Calculated properties

crystal & space group & system & method & remark & result \\
\hline
a free-standing (100) film of 6 cation layers cut from polar orthorhombic (Pca21) ZrO2 & - & polar axis c, 1×2 cell, bare, doped with 1 Ge for Zr per 51 Å² cell, dopants in the outermost cation layer & r2SCAN+rVV10 & not checked against measurements & average bond-vector distortion on doping, cation layer 1 counted from the dopant side 0.22 Å; average bond-vector distortion on doping, cation layer 2 counted from the dopant side 0.15 Å; average bond-vector distortion on doping, cation layer 3 counted from the dopant side 0.04 Å; average bond-vector distortion on doping, cation layer 4 counted from the dopant side 0.02 Å; average bond-vector distortion on doping, cation layer 5 counted from the dopant side 0.01 Å; average bond-vector distortion on doping, cation layer 6 counted from the dopant side 0.01 Å \\
o-HfO$_{2}$ & No. 29 & lanthanum-tantalum pair (LaHf–TaHf), charge -3, spin 1/2, about C1 symmetry, nucleus: O with 2 Hf at 2.03 to 2.09 Å and 1 Ta at 2.09 Å, 2.09 Å from the atom with the most spin & r2SCAN on HSE06 geometries & the electron may be partly the host's own; in a test radical the isotropic part was over 25% off the all-electron value & ¹⁷O isotropic hyperfine coupling constant -3.27 MHz; electron–nuclear dipolar coupling constant T for ¹⁷O (A∥ = A$_{iso}$ + 2T) -4.06 MHz \\
amorphous SiO$_{2}$ (4.1 OH/nm²) & - & etch step (*O)3Si(OH) + HF(g) + HF(g) → (*O)2SiF(OH) + *OH + HF(g) (HF breaking the Si-O back bond, with a second HF as the proton's relay), site with one Si atom initially bonded to four O atoms (1.60, 1.63, 1.64, 1.64 Å), 1.45 nm² surface cell & r2SCAN+rVV10 & not checked against measurements; one patch of a glass that a learned potential made; one site of one small amorphous model; the surface is metastable, as it has a lower form & coadsorption energy of the two molecules before reaction (negative = bound) -1.30 eV \\
amorphous In-Ga-Zn oxide (In:Ga:Zn = 4:1:1) & - & Ga atom (bonded to 5 O; 2.79 Å from the defect) at interstitial H (charge -1; as H on metal; nearest metals Zn at 1.6 Å, In at 1.9 Å, Ga at 2.8 Å, In at 2.9 Å and Ga at 3.0 Å) & DFT (r2SCAN) & such values missed their lab check; a learned potential made the glass; usually not the lowest form at this charge; includes a lasting rearrangement of the glass & ⁷¹Ga quadrupolar coupling constant C_Q -16.0 MHz; quadrupolar asymmetry 0.14 \\